Computed values

crystal & space group & system & theory & remark & result \\
\hline
MoNaO3 & R-3c, no. 167 & +1% equibiaxial strain in (0001) & GGA-PBEsol & - & N(E) within ~0.2 eV of EF 0.214 states/eV per atom \\
Ga3Y & Pm-3m, no. 221 & at 10 GPa & GGA-PBE & - & N(E) within ~0.2 eV of EF 0.371 states/eV per atom; average band velocity magnitude at EF 8.085 10⁵ m/s \\
Sn2AuNi5 & Amm2, no. 38 & - & GGA-PBE & - & N(E) within ~0.2 eV of EF 0.605 states/eV per atom \\
Ti4Ir5Ni & P4/mmm & - & GGA-PBE & doubtful & N(E) within ~0.2 eV of EF 0.918 states/eV per atom; maximum site-projected spin moment 0.127 μ_B \\